Simulation summary

According to DFT-r2SCAN, an interstitial Sc atom in fluorinated silicate glass (SiOF) containing 7% F (total charge +1, sample mean over the set of cells) (remark: the glass is a bond-switching model) has a QTAIM charge of Sc at the start of migration of 2.01 e, a total spin moment at the initial state (IS) of the hop of 0.0 μB, a d_NN(Sc) in the initial state of migration of 1.82 Å and an E_strain of the glass (initial state of migration) of 8.77 eV.
At the r2SCAN+rVV10 level, single Sc atom on freestanding 1H-WSe2 monolayer with two adjacent Se vacancies in the top Se layer (adsorption site on approach from below) shows a Bader charge of Sc of 1.38 e, a Hirshfeld magnetic moment of Sc of 0.78 μB, a total spin magnetic moment of 1 μB, a distance of closest approach between Sc and Se atoms of 2.52 Å and a distance of closest approach between Sc and W atoms of 3.22 Å.
According to DFT-r2SCAN, vacancy-mediated Sc diffusion in RhSi (Pnma, No. 62) (at a Rh lattice site with a paired Rh vacancy, cell axes ordered b < a < c) has a Bader charge on Sc in the most stable configuration of 1.56 e, a Sc magnetic moment in the lowest-energy configuration of 0 μB, a relaxation volume in the lowest-energy state of 3.9 Å³, a shortest Sc–Si interatomic distance in the most stable configuration of 2.60 Å and a shortest Sc–Rh interatomic distance in the most stable configuration of 2.75 Å.
According to DFT-r2SCAN, the Sc(Hf)-Cu(i) complex in monoclinic HfO2 (charge +2, atom: Sc with 7 O at 2.04 to 2.30 Å and 1 Cu at 2.55 Å, part of the defect) has a ground-state q_Bader(Sc) of 2.08 e.
At the DFT-r2SCAN level, the Mg(Ga)-Sc(Ga) complex in GaN (charge -1, atom: Sc with 4 N at 2.03 to 2.07 Å, part of the defect) shows a ground-state q_Bader(Sc) of 1.86 e.
According to DFT-r2SCAN, vacancy-mediated Sc diffusion in Ta (Im-3m, No. 229) (occupying the Ta lattice site, associated with a missing Ta atom) has a Bader charge on Sc in the most stable configuration of 1.32 e, a Sc magnetic moment in the lowest-energy configuration of 0 μB, a relaxation volume in the lowest-energy state of -4.2 Å³ and a shortest Sc–Ta interatomic distance in the most stable configuration of 2.87 Å.
At the DFT-r2SCAN level, the Va(O)-Va(Sc) complex in cubic Sc2O3 (Ia-3, No. 206) (charge -3, on the Sc site with 6 O at 2.12 Å, atom: Sc with 5 O at 2.06 to 2.22 Å, 2.1 Å from the defect) (remark: the vacancy's electrons may be shared out unevenly) shows a ground-state q_Bader(Sc) of 1.63 e and a Sc Bader charge variation ΔQ with respect to the perfect lattice of -0.44 e.
According to DFT-r2SCAN, vacancy-mediated Sc diffusion in MoP (P-6m2, No. 187) (occupying the Mo lattice site, associated with a missing Mo atom) (remark: a structure wasn't relaxed in its final electronic state) has a Bader charge on Sc in the most stable configuration of 1.53 e, a Sc magnetic moment in the lowest-energy configuration of 0 μB, a relaxation volume in the lowest-energy state of 4.1 Å³, a shortest Sc–P interatomic distance in the most stable configuration of 2.54 Å and a shortest Sc–Mo interatomic distance in the most stable configuration of 3.19 Å.
At the DFT-r2SCAN level, vacancy-mediated Sc diffusion in Mo3Al (Pm-3n, No. 223) (occupying the Mo lattice site, associated with a missing Mo atom) shows a Bader charge on Sc at the saddle point of 1.28 e, a magnetic moment of Sc at the transition state of 0 μB, a saddle-point relaxation volume of 4.2 Å³, a d_min(Sc-Mo) at the TS of 2.55 Å and a d_min(Sc-Al) at the TS of 2.75 Å.